DFT results

HSE predicts that a Zn–Zn defect pair (Zn_{Ga}–Zn_{Ga}) in alpha-gallium nitride (charge 0, spin 1, about Cs symmetry, nucleus: Ga with 4 N at 1.93 to 1.95 Å, 1.93 Å from the atom with the most spin) (remark: probably depends on the cell's size; the sign means little, as η is near 1) has a nuclear quadrupole coupling constant (NQCC) of gallium-69 of 3.21 MHz and a quadrupole asymmetry parameter of 0.90.
r2SCAN on r2SCAN+rVV10 geometries predicts that a C atom (bonded to 2 H, C and Zn) of intact adsorbed ZnEt2 on hydroxylated monoclinic ZrO2(-111) surface (4.5 bridging OH/nm²) (adsorbed at a surface density of 0.75 × 10¹⁴ per cm²) (remark: a bond of the surface opens) has a ground-state q_Bader(C) of -0.27 e, an atoms-in-molecules (AIM) charge on C with the core vacancy present and its charge counted of -1.13 e and a Bader electron gain ΔN of the adsorbate in response to core ionization (overestimates the transferred charge) of 0.17.
r2SCAN-D4//ωB97X-D3(BJ) predicts that ZnCl2(g) + CH3CH(CH3)OH(g) → Zn(CH3CH(CH3)O)Cl(g) + HCl(g) has a ΔrH(298 K) of 79.2 kJ/mol.
r²SCAN gives Co hopping between interstitial positions in hafnium diboride (No. 191) (remark: not checked against measurements; may not be converged with the cell's size) a highest saddle-point energy along the Co diffusion path relative to bulk Co of 8.52 eV.
HISS predicts that missing O atom near the interface of amorphous HfO2 with amorphous SiO2 (1.3 Å into the amorphous HfO2 from interface 2, total charge +1, reaction: H in the O vacancy → the vacancy + H on a nearby anion) (remark: one path at one site in one model; not checked against measurements) has an activation barrier in the forward direction of 3.11 eV, a reverse reaction barrier of 0.30 eV and a reaction energy, ΔE of 2.81 eV.
rev-vdW-DF2 on r2SCAN+rVV10 geometries predicts that one He atom in GeSe2 in non-crystalline form (energetically preferred site in one glass model, centered 3.69 Å from the nearest atom of the unperturbed network, closest approach He–Se at 3.70 Å) (remark: not checked against measurements; a learned potential made the glass) has an energy of solution from the gas phase (negative if energetically favourable) of -0.05 eV.
DFT-LDA gives BaTiO3 in the perovskite structure with 2 La and 2 Ga substituting for Ba and Ti, respectively, per 8 f.u. (1 SQS, σ = 0, Cm, apc ≤ bpc ≤ cpc, monodomain, 0 K, clamped lattice) (remark: the same calculation in r2SCAN+rVV10 missed its lab check; the cell is polar, so this may be a frozen ferroelectric's response) a lowest eigenvalue of ε(0) of 88.0, a median eigenvalue of the static permittivity tensor εs of 103 and an ε_static (largest eigenvalue) of 391.
r2SCAN+rVV10 gives the band of the antisymmetric deformation of BH3 bonded to Si (the higher in wavenumber of 2 such; one mode per cell) at the reacting site after the step B2H6(g) → BH3* + BH3(g) (at two neighbouring top atoms (bare Si and bare Si)) on otherwise H-covered Si(111) (1.2 nm² cell) (remark: the product may have lower forms) an ω_harm of 1115 1/cm and a harmonic frequency with H replaced by D of 812 1/cm.
HISS + one-dimensional multiphonon theory with HSE06 coupling gives Tc at the Zn position in zinc(II) oxide (ZnO) (overall spin moment 3 μB when the defect charge is +2, 4 μB when it is +1, metastable arrangement when it is +2) (remark: the carrier changes its orbital on the way; near or past the s-wave limit, so it only shows fast capture; such values missed their lab check badly, and real capture can be far faster) an electron capture cross section by direct multiphonon emission at room temperature for the defect in charge state +2 of 2.9e-13 cm².
ωB97X-D3(BJ) gives the intermediate complex on the reactant side of the transition state for the gas-phase insertion AlH(CH3)2 + SiHCl → Al(SiH2Cl)(CH3)2 (total electron spin 0) an entropy relative to the separated reactants at 298 K and 1 bar of -182.5 J/(mol K), an aluminum–hydrogen interatomic distance for the additional bond joining the reactants of 1.73 Å, a Mayer bond order of the extra aluminum–hydrogen bond connecting the two reactant fragments of 0.42, a carbon–silicon interatomic distance for the additional bond joining the reactants of 2.04 Å, a Mayer bond order of the extra carbon–silicon bond connecting the two reactant fragments of 0.77 and a sum of Hirshfeld atomic charges Σq over the fragment from reactant 1 of 0.13 e.
LAK on r2SCAN geometries predicts that an O atom (bonded to 2 Ga and 2 Zn; 2.65 Å from the defect) at interstitial H (charge +1; as a hydroxyl; nearest metals Zn at 2.4 Å, Zn at 2.4 Å, In at 2.5 Å, In at 2.6 Å and Ga at 2.7 Å) in amorphous phase of In-Ga-Zn-O with 2:1:2 cation stoichiometry (remark: such values missed their lab check; a learned potential made the glass) has a ¹⁷O C_Q of -2.83 MHz.
rev-vdW-DF2//r2SCAN+rVV10 gives the reaction MoO2Cl2 → MoOCl2* + O* (dissociative adsorption) on bare W(110) (1.13 nm² cell) (remark: not checked against measurements) an E_ads before reaction (negative = bound) of -4.60 eV.